[SevenNet-0 (machine-learned potential)] Li2ScTe4Y [P2/m]: minimum optical phonon frequency ω_min at the Γ point (imaginary modes negative) = 45.42 cm^-1